First-principles data

When BH3* + I* → BH2* + HI* on Mo(321) (6.3 I/nm² precoverage) (slab cell with a surface area of 1.11 nm²) is calculated with harmonic transition-state theory on r²SCAN+rVV10//rev-vdW-DF2 (remark: the same calculation in rev-vdW-DF2 missed its lab check on clean surfaces' barriers; an adsorbed state may be short-lived; the barrier may be too high, as the path starts above the reactants' lowest state; the layer rearranges into a higher form than its reference, and a lower one may exist), the log10 of the site-normalized backward rate constant in s⁻¹ at unit coverages, 300 °C is 4.7.